Computed values

Crystal  Symmetry  Method  Result
MnTa2F12  P-1  r2SCAN+U+rVV10  mean Bader charge (Mn) 1.70 e; mean Bader charge (Ta) 3.28 e; mean Bader charge (F) -0.69 e
Tl4TeBr2  I-42d  r2SCAN+rVV10  mean Bader charge (Tl) 0.54 e; mean Bader charge (Te) -0.81 e; mean Bader charge (Br) -0.67 e